Computed values

We ran r2SCAN on Al1 Li1 O8 Si3 (P-4) and found that its total magnetic moment per atom is 0.00 μB/atom.

We ran r2SCAN+rVV10 on Hf1 S1 W1 (P4/nmm) and found that its density ρ is 12.59 g/cm^3, its energy above the convex hull of competing phases is 223 meV atom⁻¹, its cohesive energy Ec is 6.99 eV per atom and its DOS at EF is 0.27 per eV per atom.

We ran r2SCAN+rVV10 on Mg(OH)2·H2O (P1) and found that its E_form is -1.57 eV per atom.

We ran PBE on Co1 Pd1 (Pnma) and found that its density ρ is 10.29 g/cm^3, its energy above the convex hull of competing phases is 61 meV atom⁻¹, its cohesive energy Ec is 4.31 eV per atom and its DOS at EF is 1.11 per eV per atom.